DFT results

| crystal | case | functional | remark | result |
|---|---|---|---|---|
| a 5-layer stack of MoS2 in AbA BcB AbA BaB AbA stacking | sites lettered from the bottom, anions in capitals | r2SCAN+rVV10 | - | lattice constant (fixed at the monolayer value) 3.171 Å |
| a 5-layer stack of WS2 in AbA BcB CaC AcA CbC stacking | sites lettered from the bottom, anions in capitals | rev-vdW-DF2 | not checked against measurements | lattice constant (fixed at the monolayer value) 3.170 Å; interlayer binding energy per unit area per interface 22.63 meV/Å²; out-of-plane potential difference (top minus bottom, in vacuum) -183.4 mV; 2D electric polarization along the upward surface normal -1.624 pC/m |
| a 3-layer stack of BN in Ab Ca Ab stacking | sites lettered from the bottom, anions in capitals | optB86b-vdW | not checked against measurements | lattice constant (fixed at the monolayer value) 2.510 Å; interlayer binding energy per unit area per interface 24.99 meV/Å²; out-of-plane potential difference (top minus bottom, in vacuum) 0.0 mV; 2D electric polarization along the upward surface normal 0.000 pC/m |
| a 6-layer stack of WSe2 in AbA BcB CaC AbA BcB CaC stacking | sites lettered from the bottom, anions in capitals | rev-vdW-DF2 | not checked against measurements | lattice constant (fixed at the monolayer value) 3.299 Å; interlayer binding energy per unit area per interface 22.50 meV/Å²; out-of-plane potential difference (top minus bottom, in vacuum) -267.1 mV; 2D electric polarization along the upward surface normal -2.365 pC/m |
| stack of α-In2Se3 (fourfold side down), α-In2Se3 (fourfold side up) and α-In2Se3 (fourfold side down) (bottom to top) in AbBcA CaBbC AbBcA stacking | stacking sequence read from the bottom up, capital letters denote anions | optB86b-vdW | not checked against measurements | lattice constant (fixed at the monolayer value) 4.047 Å; interlayer binding energy per unit area per interface 19.29 meV/Å²; out-of-plane potential difference (top minus bottom, in vacuum) -1176.9 mV; 2D electric polarization along the upward surface normal -10.42 pC/m |
| 4-layer MoSe₂ system with the bottom-to-top layer order AbA, CaC, AbA, BcB | stacking sequence read from the bottom up, capital letters denote anions | rev-vdW-DF2 | not checked against measurements | lattice constant (fixed at the monolayer value) 3.294 Å; interlayer binding energy per unit area per interface 22.60 meV/Å²; out-of-plane potential difference (top minus bottom, in vacuum) -54.9 mV; 2D electric polarization along the upward surface normal -0.486 pC/m |